PtZn4Co4 (space group Cm) | DFT (PBEsol) | volume 12.1 Å³ per atom
Sn₄AuCu₃Sr₂ (space group P1, No. 1) | DFT (r2SCAN) | volume 23.2 Å³ per atom
NiK₂F₆ (space group Fm3̄m, No. 225) | DFT-LDA | volume 12.9 Å³ per atom
Al2In3GaN2As4 (space group Cm) | DFT (PBEsol) | volume 20.5 Å³ per atom
CoLa (space group P2₁/m, No. 11) | hybrid DFT (HSE06) | volume 23.3 Å³ per atom
ZrHf₄C₂N₃ (space group I4mm, No. 107) | PET-OMat-S (machine-learned potential) | volume 12.1 Å³ per atom
SnZrBr6 (space group C2/m) | rVV10 | volume 33.2 Å³ per atom
Al₂In₂N₃P (space group P3m1, No. 156) | DFT (PBEsol) | volume 14.7 Å³ per atom